In₂AlP₃ (space group No. 9) was studied in DFT-HSE06, where its p-type Fermi surface complexity factor calculated with the HSE06 hybrid functional equals 1.7, its hole mass mh along the lowest-mass direction with the HSE06 hybrid functional equals 0.57 mₑ, its HSE06 hole effective mass along the heaviest direction equals 0.65 mₑ, its minimum same-k energy spacing between the topmost valence band and the next near the valence band maximum in HSE06 equals 0.02 eV, its assured valence-band Fermi surface complexity factor Nv*K* from HSE06 equals 1.7 and its assured valence-band density of states effective mass at the HSE06 level equals 0.88 mₑ.
Within DFT-r2SCAN, a (112)-oriented LiFe₂Ir₄Ga surface (space group No. 123) is found to have a specific surface energy of 2.30 J m-2.
Ag₂Au₄Ga₃Al₃O₁₂ (space group No. 12) was studied in DFT-r2SCAN (remark: no self-trapped carrier was found), where its self-trapping energy EST of a hole equals 0.00 eV.
CsNaWOF6 (space group Cmc21) was studied in derived from HSE06, and from the study of self-trapping (r2SCAN, with the carrier's self-interaction removed), with any spin-orbit correction, where its calculated self-trapped electron level above the VBM (any SOC correction included in the gap) equals 4.35 eV.
Within r2SCAN+rVV10, a (221)-oriented AuI surface (space group No. 63) is found to have a workfunction of 5.15 eV.
NaY₁₁Zr₃TcO₂₄ (space group No. 1) was studied in DFT-r2SCAN, where its E_form equals -3.54 eV per atom.
Interstitial H in stannite Cu2CdGeSe4 (space group I-42m) was studied in r2SCAN, against HSE06's band edges, where its H⁺ interstitial formation energy at the valence band edge equals 1.10 eV.
Within r2SCAN+rVV10, Ag₃BiF₆ (space group No. 14) is found to have an average electron effective mass of 2.16 mₑ.